Calculated properties

Calculations on the Pd(111)–La$_2$O$_3$(0001) (A-type sesquioxide type) interface with r²SCAN+rVV10 (remark: this method failed a lab check: a work of adhesion's change between two substrates) yield a work of separation of 1.26 J/m², a work of adhesion (at most twice the metal's surface energy) of 1.26 J/m² and a contact angle of 110 degrees.